[PBEsol with a finer k-mesh on r2SCAN+rVV10 geometries] W/o-Hf0.5Zr0.5O2/W stack in short circuit ((001)-oriented Pca2_1 film, (110)-oriented metal), 8 cation planes thick, ordered alloy, bcc W strained to fit the film, abrupt single-domain model, polarization counted from cubic fluorite, with 1/2 O added and 1/2 H added for each outermost cation at its top interface, polarized away from the top interface (remark: not checked against measurements; includes any change in the interface's reconstruction): energy change from the stoichiometric interface (relative to O2 and H2 at 0 K, uncorrected) = -4.39 eV per OH added